DFT results

The (001) surface of MoGe2O6 (C2/c) (7.9 Å film) was studied in GGA-PBEsol, where its magnetic moment equals 0.07 μB/atom.

Within GGA-PBEsol, B replacing C in C2 Cd1 O4 (P21/c, No. 14) (1 in 8) is found to have a total magnetization of the cell of 1 Bohr magnetons and a maximum spin magnetic moment on a single atom of 0.121 Bohr magnetons.

A neutral missing Mn atom (next to 6 Mn) in Mn8 Nb3 Si1 (P3m1, No. 156) (36-atom cell, from the pure elements) was studied in MACE-MPA-0 (machine-learned potential), where its formation energy equals 1.78 eV.

Within GGA-PBEsol, Ag2 Na1 Se2 Tl1 (P-3m1, No. 164) is found to have a volume per atom of 23.4 Å3/atom.

Within GGA-PBEsol, Zn replacing Co in Co1 F6 Os1 (R-3, No. 148) (1 in 4) is found to have a maximum spin magnetic moment on a single atom of 2.574 Bohr magnetons.

Within r²SCAN, scheelite SrWO4 (101) (I41/a, No. 88) (4.9 Å film) is found to have an electron affinity χ of 1.59 eV.

Within r2SCAN+rVV10, Cu replacing Ni in Hf1 Ni1 P1 (P-6m2, No. 187) (1 in 12) is found to have a substitutional energy of 0.97 eV.

Within MS-B86bl, Pb replacing Co in Co1 Ta2 (I4/mcm, No. 140) (1 in 8) is found to have a mean density of states in a window of roughly ±0.4 eV centred on EF of 0.905 states/eV per atom.

Al4 Ni2 Pt1 Ru1 (110) (P4mm, No. 99) (6.4 Å film) was studied in HSE, where its computed bandgap equals 0.00 eV.

The (010) surface of VMoAs4 (Cm) (8.2 Å film) was studied in r²SCAN, where its work function φ equals 4.71 eV.

Co2 Hf1 Sc1 (110) (P4/mmm, No. 123) (4.4 Å film) was studied in DFT-LDA, where its computed bandgap equals 0.00 eV.

Neutral interstitial Sn in Sr2PbO4-type Cd2SnO4 (28-atom cell, from the pure elements) was studied in optB88-vdW (remark: doubtful: it includes the strain energy of another functional's geometry), where its formation energy equals 6.47 eV.

Bi substituting for As (next to 4 Y and 2 Zr) in Y3ZrAs4 (Cmmm) (1 in 16) was studied in MS0 (remark: doubtful: it includes the strain energy of another functional's geometry), where its substitutional energy equals 1.73 eV.

Within LDA+U, ordered Sn0.5Si0.5O2 (Pmmm, No. 47) is found to have a me* of 0.28 m_e.

Within SevenNet-l3i5 (machine-learned potential), a neutral missing Ga atom in Cu1 Ga1 O6 Sn2 (R3, No. 146) (40-atom cell, from the pure elements) is found to have a formation energy of 3.03 eV.

Na replacing Nb in double perovskite Sr2AlNbO6 (1 in 4) was studied in r²SCAN, where its substitutional energy equals 13.67 eV.

Within r2SCAN+rVV10, Co4 Ge6 Hf1 (I-42m, No. 121) is found to have a mean density of states in a window of roughly ±0.4 eV centred on EF of 0.484 states/eV per atom.

Si (010) (P21/m, No. 11) (5.8 Å film, hydrogen-capped) was studied in HSE, where its electron affinity χ equals 2.67 eV.

A neutral missing As atom (site 3 of 3) in As6 Ga7 Sb1 (Imm2, No. 44) (28-atom cell) was studied in SCAN+rVV10, where its computed HOMO-LUMO gap equals 0.000 eV.

A neutral missing Zn atom (5-fold site) in Ga4 La2 Pt1 Zn3 (P-4m2, No. 115) (40-atom cell) was studied in r²SCAN, where its mean density of states in a window of roughly ±0.4 eV centred on EF equals 0.454 states/eV per atom.

Within HISS, an atomically thin sheet of As2 Si1 is found to have an ionization potential of 6.05 eV.

Co9 Si2 Th1 (I41/amd, No. 141) was studied in r²SCAN, where its mean density of states in a window of roughly ±0.4 eV centred on EF equals 1.011 states/eV per atom, its near-EF spin polarization equals -51.39 % and its maximum spin magnetic moment on a single atom equals 1.499 Bohr magnetons.

Ca1 Ga1 La1 Si1 (Amm2, No. 38) was studied in r²SCAN, where its mean density of states in a window of roughly ±0.4 eV centred on EF equals 0.453 states/eV per atom.

Within MS-PBEl, As2 Bi2 Ca1 O12 Pb1 (C2, No. 5) (remark: doubtful: it includes the strain energy of another functional's geometry) is found to have a mixing enthalpy with respect to P312 CaBiAsO6 and P312 PbBiAsO6 of 4.215 meV atom⁻¹.